PET-OMat-S (machine-learned potential) run on GaPd6Te (gallium palladium telluride) (P4/mmm) finished: formation energy = -0.34 eV/atom
r2SCAN meta-GGA run on Sr2TcO4 (I4/mmm) finished: formation energy = -2.58 eV/atom